Calculated properties

compound, symmetry, system, functional, remark, result, expt.
monoclinic Ge₂BiSbTe₅, "Cm, monoclinic", -, PBE, -, average volume per atom 33.0 Å^3/atom, -
monoclinic AlSc₅N₆, "C2/m, monoclinic", "(100) surface plane, 20.1 Å film", LDA, -, VBM depth below vacuum 3.77 eV, -
polar orthorhombic zirconium oxide, -, "(100) surface plane, 10.5 Å film", PBE, -, VBM depth below vacuum 7.29 eV, -
monoclinic NiRuMo, "C2/m, monoclinic", "(001) surface plane, 12.0 Å film", PBEsol, -, surface energy σ 3.26 J m⁻², -
tetragonal CdHf, "P4/nmm, tetragonal", -, PBE, doubtful: it includes the strain energy of another functional's geometry, formation energy -0.06 eV/atom, -
rhombohedral ordered Cd₀.₅Zn₀.₅S, "R3m, rhombohedral", "(112̄0) surface plane, 4.0 Å film", WC, -, electron affinity χ 3.52 eV, -
low-cristobalite gallium(III) phosphate, -, "(110) surface plane, 5.0 Å film", PBE, doubtful: it includes the strain energy of another functional's geometry, surface energy σ 0.46 J m⁻², -
Ti5Ga4, P63/mcm, "Hf substituting for Ti (14-fold site), 10% Hf", PBEsol, -, average DOS within approximately ±0.4 eV of the Fermi level 1.028 states/eV per atom, -
orthorhombic PdSeS, "Pca2₁, orthorhombic", "(100) surface plane, 5.8 Å film", PBEsol, -, electron affinity χ 4.66 eV, -
tetragonal NiLa₂S₄, "I4/mmm, tetragonal", -, PBE, -, formation energy -1.51 eV/atom, -
monoclinic ordered Hf₀.₅Zr₀.₅Se₂, "P2/m, monoclinic", -, PET-OMat-S+D3(BJ) (machine-learned potential), -, average volume per atom 24.3 Å^3/atom, -
titanium monosilicide, -, "(100)-oriented slab, about 10 Å thick", SCAN, -, vacuum work function 2.95 eV, -
tetragonal PbAu₂, "I4₁/amd, tetragonal", -, r²SCAN, -, density 15.35 g cm⁻³; mean interatomic distance between lead and its 16 nearest neighbouring atoms 3.371 Å, -
hcp nickel, -, "(112̄0) surface plane, 3.7 Å film", PET-OMat-S (machine-learned potential), -, surface energy σ 2.36 J m⁻², Ni (Fm-3m): mean surface energy = 1.73 J/m²
trigonal Ag₂Li, "P3̄m1, trigonal", "indium atom occupying a silver lattice site (InAg), 1 in 18", PBE, doubtful, substitution energy -0.35 eV, -
trigonal lanthanum lutetium oxide, "P3m1, trigonal", -, PBE0@PBE, -, calculated largest spacing between adjacent energy levels near the Fermi level 6.686 eV; calculated HOMO-LUMO energy gap ΔEHL 6.686 eV, "LaLuO3 (perovskite, Pnma): optical gap = 5.6 eV"
tetragonal ordered FeS₀.₅Se₀.₅, "P4mm, tetragonal", "isolated sheet, 1 layer", PBE+D3(BJ), doubtful, vacuum work function 4.76 eV, -
monoclinic Bi₄Sb₂Te₉, "C2/m, monoclinic", "isolated sheet, 2 layers", rVV10, doubtful, cleaving energy 0.39 J m⁻², -
orthorhombic AlAuMn₂, "Pmmm, orthorhombic", "(110) surface plane, 9.0 Å film", PBEsol, -, mean NN distance 2.639 Å; slab thickness between the outermost nuclei 6.888 Å; shortest interatomic distance d_min 2.594 Å, -
In3Al3P4As2, Cm, -, PBEsol, -, mean interatomic distance between phosphorus and its 4 nearest neighbouring atoms 2.472 Å, -
cubic ordered Tl₃Ta₀.₅Nb₀.₅Se₄, "P4̄3m, cubic", -, PET-MAD-S 1.6 (machine-learned potential), -, incompressibility 22 GPa, -
WZ gallium monoarsenide, -, -, HSE06@PBE, -, calculated band gap 1.15 eV, "GaAs (phase not stated): band gap = 1.4 eV (direct, absorption edge)"
orthorhombic Ti₂CTeSe, "Cmcm, orthorhombic", -, LDA, doubtful: it includes the strain energy of another functional's geometry, formation energy -0.54 eV/atom, -
L12 PdNi₃, -, -, PBE, -, average DOS within approximately ±0.4 eV of the Fermi level 1.521 states/eV per atom; spin polarization around the Fermi energy -69.27 %; largest on-site spin moment 0.725 Bohr magnetons; ΔH_mix from the Fm3̄m end members Ni and Pd 52.75 meV atom⁻¹, -
indium mononitride, -, "(101̄0) surface plane, 6.1 Å film", r²SCAN, doubtful: it includes the strain energy of another functional's geometry, surface energy σ 1.36 J m⁻², -
hexagonal ordered GaSe₀.₅S₀.₅, "P6̄m2, hexagonal", "neutral interstitial fluorine atom (Fᵢ), 32-atom cell", MS2, doubtful, total spin moment ms of the cell 0.222 Bohr magnetons; largest on-site spin moment 0.025 Bohr magnetons, -
monoclinic Ga₃PAsSb, "Cm, monoclinic", "(010) surface plane, 8.2 Å film", PBE, -, mean NN distance 2.437 Å; slab thickness between the outermost nuclei 7.040 Å; shortest interatomic distance d_min 2.348 Å, -
orthorhombic YLaO₂I₂, "Imma, orthorhombic", "isolated sheet, 1 layer", r²SCAN+D3(BJ), -, formation energy -3.14 eV/atom, -
tetragonal SnHgMg₆, "P4/mmm, tetragonal", "gallium atom occupying a tin lattice site (GaSn), 1 in 4", PBE, -, average DOS within approximately ±0.4 eV of the Fermi level 0.399 states/eV per atom, -
monoclinic cobalt diantimonide, "P2₁/c, monoclinic", "(001) surface plane, 8.6 Å film", LDA, doubtful, calculated band gap 0.00 eV, bulk CoSb2 (P21/c): band gap = 0.17 eV (thermal gap)
orthorhombic Nb₂Ta, "Fmmm, orthorhombic", "(001) surface plane, 21.1 Å film", LDA (VWN), -, average DOS within approximately ±0.2 eV of the Fermi level 1.408 states/eV per atom, -
rock-salt KCl, Fm-3m, "(001) surface, 15.6 Å film", PBE0@PBE, -, electron affinity χ 0.62 eV, "KCl (Fm-3m): electron affinity = 0.38 eV (single crystal, additively coloured crystal with K colloids, 300-450 C, assuming metal work function 2.2 eV, electronic conductivity temperature dependence)"